α-quartz silica, substitutional As impurity at the Si site neighboring a substitutional As impurity at the Si site, charge +1, spin 1/2, about C1 symmetry, nucleus: O with 2 As at 1.68 to 2.00 Å, 2.0 Å from the atom with the most spin
functional: DD-PBE0 on HSE06 geometries
remark: this charge is never the stable one
isotropic hyperfine parameter a for ¹⁷O: -160 MHz
¹⁷O axial hyperfine parameter b with A∥ = a + 2b: -43.7 MHz
e²qQ/h for ¹⁷O: -8.61 MHz
Voronoi spin population of the atom: 0.259 electrons

monoclinic hafnia, substitutional Si impurity at the Hf site neighboring a substitutional C impurity at the O site, charge +1, spin 1/2, on the O site with 4 Hf at a mean 2.20 Å, about C1 symmetry, nucleus: O with 3 Hf at 2.06 to 2.14 Å, 2.7 Å from the atom with the most spin
functional: PBEsol on HSE06 geometries
remark: this charge is never the stable one
isotropic hyperfine parameter a for ¹⁷O: -14.9 MHz
¹⁷O axial hyperfine parameter b with A∥ = a + 2b: -4.29 MHz
e²qQ/h for ¹⁷O: -1.08 MHz
Voronoi spin population of the atom: 0.031 electrons

α-aluminum oxide, substitutional N impurity at the O site neighboring a substitutional C impurity at the O site, charge 0, spin 1/2, about C1 symmetry, nucleus: O with 3 Al at 1.79 to 1.86 Å, 2.56 Å from the atom with the most spin
functional: PBEsol on HSE06 geometries
isotropic hyperfine parameter a for ¹⁷O: -11.1 MHz
¹⁷O axial hyperfine parameter b with A∥ = a + 2b: -6.97 MHz
e²qQ/h for ¹⁷O: 1.79 MHz
Voronoi spin population of the atom: 0.045 electrons